formula	space group	case	theory	remark	result
W	Im-3m	step along [1-10] on the (110) surface, unreconstructed, one layer high, from the vicinal (5 5 -2) surface with terraces 7.9 Å wide	RPBE on rescaled PBEsol geometries	the same calculation in r2SCAN+rVV10 missed its lab check	step formation energy per period 917 meV; step formation energy per length 202.8 meV/Å
MoSi2	-	surface step with line direction [1-11] on the (110) plane, C11b structure, unreconstructed, one layer high, from the vicinal (4 3 -1) surface with terraces 13.7 Å wide, lowest-energy edge termination in PBEsol at midway chemical potentials, whose least coordinated atom is Si with 5 neighbours, stoichiometric	LDA on rescaled PBEsol geometries	the same calculation in r2SCAN+rVV10 missed its lab check	step formation energy per period 563 meV; step formation energy per length 125.2 meV/Å
CoSi2	-	type-B ledge (close-packed, with a triangular microfacet as its riser) on the (111)-oriented surface, fluorite phase, monolayer step from vicinal (553), unreconstructed 14.1 Å terraces topped by an intact Si-Co-Si triple layer, edge termination ranked second in stability by PBEsol at the middle of the chemical potential range, its most undercoordinated atom Si with 4 neighbors, 1 extra Si per repeat unit beyond bulk and terraces	RPBE on rescaled PBEsol geometries	the same calculation in r2SCAN+rVV10 missed its lab check	step formation energy per period (chemical potentials midway between the pure elements' limits) 1065 meV; step formation energy per length (chemical potentials midway between the pure elements' limits) 279.6 meV/Å; step formation energy per period (Co-rich, at pure Co's chemical potential) 1382 meV; step formation energy per period (Si-rich, at pure Si's chemical potential) 747 meV
RuAl	Pm-3m	step along [010] on the Al-ended (100) surface, unreconstructed, one layer high, from the vicinal (201) surface with terraces 6.0 Å wide, second lowest-energy edge termination in PBEsol at midway chemical potentials, whose least coordinated atom is Al with 8 neighbours, with 0.5 fewer Al atoms per period than the crystal and its terraces would have	LDA on rescaled PBEsol geometries	the same calculation in r2SCAN+rVV10 missed its lab check	step formation energy per period (chemical potentials midway between the pure elements' limits) 1225 meV; step formation energy per length (chemical potentials midway between the pure elements' limits) 413.5 meV/Å; step formation energy per period (Ru-rich, at pure Ru's chemical potential) 910 meV; step formation energy per period (Al-rich, at pure Al's chemical potential) 1539 meV